Compound  Space group  Case  Method  Remark  Result  experiment
Ta2SnS2Se4  P3m1  -  MS0  -  reflectance at 589 nm 25.40 %; refractive index at 589 nm 3.001; extinction coefficient at 589 nm 0.290; refractive index at 193 nm 2.189; extinction coefficient at 193 nm 2.195  -
Ga5AlN3As3  P3m1  -2.4% biaxial strain in the (0001) plane  HSE06  -  density of states within about 0.4 eV of the Fermi level 0.077 states/eV per atom  -
CrRh  Pmma  -  OFR2  -  volume 12.4 Å³/atom  -
Ir8Ni3  C2/m  +0.75% uniaxial strain along [001]  r2SCAN  -  volume 13.4 Å³/atom  -
Sb4SSe3Te2  R3m  -2% biaxial strain in the (0001) plane  HSE06+D3  -  calculated band gap 0.71 eV  -
LaNi2Si2N  P4/mmm  -  PBEsol  -  formation energy -0.51 eV/atom  -
CS2  Cmce  at 3 GPa  r²SCAN+D3(BJ)  -  electron effective mass 0.97 m_e  -
VPd3  P6_3/mmc  +0.75% biaxial strain in the (0001) plane  PBEsol  -  strain normal to the (0001) plane -0.567 %  -
Mg2ZnS2Se  I4mm  -  PBEsol  -  electron effective mass 0.39 m_e  -
Cu6AlGaPtO8  F-43m  -  HSE06  doubtful: it includes the strain energy of another functional's geometry  formation energy -0.89 eV/atom  -
Zr3Co2In3  P-62m  -  PBEsol  -  density of states within about 0.2 eV of the Fermi level 0.556 states/eV per atom  -
CrF6  R-3  at 4 GPa  HSE06+BSE  -  binding energy of the lowest direct exciton 2.186 eV; energy of the lowest bright exciton 2.338 eV  -
Nb8Ag  I4/mmm  -  PBEsol  -  bulk modulus 179 GPa  -
IrAl2BiO8  Cmmm  -  PBEsol  -  calculated band gap 0.00 eV  -
Au7AgCuSn3  Imm2  +2.4% uniaxial strain along [010]  r2SCAN  -  longest distance from Cu to its first shell of neighbours 3.011 Å; mean transverse strain -0.955 %  -
Sn4Si3Ge  P3m1  -0.75% biaxial strain in the (0001) plane  PBEsol  -  energy relative to the unstrained cell 1.514 meV/atom; mean in-plane stress, positive in tension -1.081 GPa  -
Ru4NiGe5  C2/m  -  LDA (VWN)  -  density of states within about 0.2 eV of the Fermi level 0.634 states/eV per atom  -
SiSn  P-3m1  -1% uniaxial strain along [11-20]  HSE06  doubtful  calculated smallest direct gap 0.896 eV  -
Ge2Si2C  Imm2  -  r2SCAN  -  volume 17.0 Å³/atom  -
MgVO3  Cmcm  -  HSE06  -  longest distance from O to its first shell of neighbours 2.045 Å  -
SrTa2O6  P-31m  +2.4% biaxial strain in the (10-10) plane  HSE06  -  calculated smallest direct gap 6.008 eV; energy relative to the unstrained cell 7.684 meV/atom; mean in-plane stress, positive in tension 3.645 GPa  unstrained SrTa2O6 (orthorhombic, Pnma): band gap = 4.4 eV
Mo4Se2TeS5  Cm  -  r²SCAN+rVV10  -  density 5.591 g/cm³; mean distance to the nearest neighbour 2.455 Å; lattice constant a 11.67 Å; lattice constant b 6.458 Å; lattice constant c 8.602 Å; β of the conventional cell 130.5 °  -
MgCo2Pb  P4/mmm  -  LDA  -  density of states within about 0.2 eV of the Fermi level 0.575 states/eV per atom; mean Fermi velocity 2.330 10⁵ m/s; shear modulus (Hill average) 65.88 GPa; Young's modulus (Hill average) 170.1 GPa; elastic constant C11 223.5 GPa; elastic constant C12 68.35 GPa  -
Ni2CuIn2  P-3m1  +3% biaxial strain in the (0001) plane, other dimensions held  optB88-vdW  -  density of states within about 0.2 eV of the Fermi level 0.581 states/eV per atom  -